compound, space group, system, lab value, method, computed electronic band gap [eV]
orthorhombic HfSe3, "Cmcm, #63", at p = 1 GPa, "HfSe3 (ZrSe3 type, P21/m) at ambient pressure: optical gap = 1.02 eV (diffuse reflectance spectroscopy)", HSE06+D3(BJ), 0.70
triclinic ordered Hf2.5Zr0.5Se4, "P1, #1", under uniaxial strain of +1% in the [001] direction, -, HSE06, 0.00
Mg2CuAlS4, I-42m, -, -, mTASK, 3.58
tetragonal C24H20Si, "P-42_1c, #114", ε_biax = +0.5% in the (110) plane, -, LDA, 3.98